First-principles data

At the harmonic transition-state theory on RPBE//rev-vdW-DF2 level, the reaction HCOOH* → COOH* + H* on Ru(0001) precovered with 1.3 (Cp) per nm² (1.59 nm² cell) (remark: any barrier to entering the layer is left out) shows a log10 of the reaction probability per collision from the gas (300 °C, if the layer doesn't block it) of -8.0. At the harmonic transition-state theory on RPBE//rev-vdW-DF2 level, the reaction Ir(CH2CHCH2)3* → Ir(CH2CHCH2)2* + CH2CHCH2* on Ir(111) precovered with 1.9 CH2CHCH2 per nm² (1.61 nm² cell) (remark: any barrier to entering the layer is left out; may be too fast, as any rise to the separated fragments isn't counted) shows a log10 of the reaction probability per collision from the gas (300 °C, if the layer doesn't block it) of -17.7. At the harmonic transition-state theory on r2SCAN+rVV10//rev-vdW-DF2 level, the reaction MoCp2Cl2* → Mo(cyclo[CCHCHCHCH])CpCl2* + H* on Mo(110) precovered with 9.1 CO per nm² (1.75 nm² cell) (remark: the same calculation in rev-vdW-DF2 missed its lab check on clean surfaces' barriers; any barrier to entering the layer is left out; may be too fast, as any rise to the separated fragments isn't counted) shows a log10 of the reaction probability per collision from the gas (300 °C, if the layer doesn't block it) of 0.0.